Calculated properties

Formula, Space group, Theory, Volume [Å³/atom]
HgZnSSe, Cm, DFT-r2SCAN, 24
TaW7, P4/mmm, GFN1-xTB (tight binding), 17